First-principles data

We ran Boltzmann equation in PET-MAD, on a structure that the potential relaxed and DFT didn't on GaCoO3 in R-3, no. 148 (temperature: 300) and found that its share of the lattice thermal conductivity that is tunnelling between modes at 300 K by the Boltzmann equation in a learned potential is 1 %, its share of the heat-carrying phonons' scattering that is by four-phonon collisions at 300 K by the Boltzmann equation in a learned potential is 4 % and its free path beyond which half of the heat is carried at 300 K by the Boltzmann equation in a learned potential is 62.4 nm.
When Sm2VO8P in Pc, no. 7 is calculated with r²SCAN, the formation energy is -3.25 eV/atom.
When TcTiHf in I4mm, no. 107 is calculated with r²SCAN (remark: the magnetic order is undecided), the magnetic moment is 0.37 μB/atom.
When Cd2NiLa in Cmcm, no. 63 is calculated with r²SCAN, the magnetic moment is 0.00 μB/atom.
We ran derived from G0W0 from r2SCAN on AlInCdTe4 in I-4, no. 82 and found that its theoretical mismatch between the G0W0 gap and 1.7 eV is 0.75 eV.
We ran r2SCAN+rVV10 on GaTeI in P3m1 and found that its volume is 34.8 Å³/atom.
We ran Boltzmann equation in PET-MAD, on a structure that the potential relaxed and DFT didn't on HgCaF4 in Pmmn, no. 59 (temperature: 300) and found that its mean lattice thermal conductivity at 300 K by the Boltzmann equation in a learned potential is 2.29 W/(m K), its lattice thermal conductivity in its best direction at 300 K by the Boltzmann equation in a learned potential is 2.59 W/(m K), its lattice thermal conductivity in its worst direction at 300 K by the Boltzmann equation in a learned potential is 1.91 W/(m K), its ratio of the best direction's lattice thermal conductivity to the worst's at 300 K by the Boltzmann equation in a learned potential is 1.36, its mean lattice thermal conductivity with one isotope of each element at 300 K by the Boltzmann equation in a learned potential is 2.30 W/(m K) and its mean width of the phonons, as a share of their frequency, at 300 K by the Boltzmann equation in a learned potential is 7.4 %.
We ran PBEsol, quasi-harmonic to first order on PrLiBr2 in P63/mmc, no. 194 and found that its mean linear thermal expansion at 300 K by PBEsol is 29.6 10⁻⁶/K and its mean Grüneisen parameter at 300 K by PBEsol is 2.02.
We ran r2SCAN+rVV10 on BiTlF4 in P4/mmm, no. 123 and found that its density is 7.83 g/cm³, its energy above competing phases is 49 meV/atom and its cohesive energy is 3.79 eV/atom.
We ran r²SCAN on RuSi2P2 in Cc, no. 9 (remark: without LO-TO splitting) and found that its highest zone-center phonon is 527 cm-1.
We ran r²SCAN on IrGdH6 in F-43m, no. 216 and found that its magnetic moment is 0.88 μB/atom.
When HfBa2PoO6 in R-3, no. 148 is calculated with r²SCAN, the density-of-states mass of the electrons is 1.82 mₑ, the electron mass in the lightest direction is 0.53 mₑ, the electron mass in the heaviest direction is 0.64 mₑ, the electrons' distance to the next band at their edge is 0.25 eV, the density-of-states mass of the holes is 0.70 mₑ and the hole mass in the lightest direction is 0.46 mₑ.
We ran r²SCAN on AcKO2 in C2/c, no. 15 and found that its theoretical band gap is 3.65 eV.
We ran r2SCAN+rVV10 on kieserite (MgSO4·H2O) and found that its magnetic moment is 0.00 μB/atom.
We ran r²SCAN on BiSnCd2K in Cmcm, no. 63 (no spin) and found that its volume is 31.5 Å³/atom.
When YAs2P3 in P-1, no. 2 is calculated with r²SCAN, the volume is 21.8 Å³/atom.